Calculated properties

Compound & System & Method & Remark & Transition-state energy relative to the gas-phase reactant [eV] \\
\hline
the reaction RhCl(PF3)2* → Rh(PF3)2* + Cl* on Rh(211) & - & RPBE//rev-vdW-DF2 & it probably has a faster way to split & -2.19 \\
reaction RuCp2* → Ru(cyclo[CCHCHCHCH])(Cp)* + H* on Ru(0001) precovered with 5.0 O per nm² & simulation cell of 1.59 nm² in the surface plane & RPBE//rev-vdW-DF2 & any barrier to entering the layer is left out & 1.02 \\
dissociation step *(CH3)2NNH2 → *N(CH3)2 + *NH2 on F/Ir(111) with 9.7 F atoms per nm² already on the surface & simulation cell of 1.03 nm² in the surface plane & r2SCAN+rVV10//rev-vdW-DF2 & the same calculation in rev-vdW-DF2 missed its lab check on clean surfaces' barriers; the barrier may be too low, as DFT didn't follow the whole path; any barrier to entering the layer is left out & -3.34 \\
fluorine loss from adsorbed SiF4 (SiF4* → SiF3* + F*) on the Mo/Si-terminated (110) slab of tetragonal MoSi2 & - & RPBE//rev-vdW-DF2 & DFT didn't follow the whole path & 0.95 \\